Computed values

ZrC (space group Fm-3m), Re migration by the vacancy mechanism, on Zr's site, paired with a vacancy of Zr by r²SCAN → rhenium Bader net charge in the minimum-energy state 1.13 e, m_Re, lowest-energy state 0 μB, relaxation volume in the lowest-energy state -4.1 Å³, nearest rhenium-carbon separation in the lowest-energy state 1.93 Å
WN (space group Pm$\bar{3}$m), substitutional rhenium impurity at the tungsten site by r²SCAN → Bader charge on Re 1.11 e, magnetic moment on the Re atom 0 μB, relaxation volume -0.9 Å³, closest Re-N contact 1.99 Å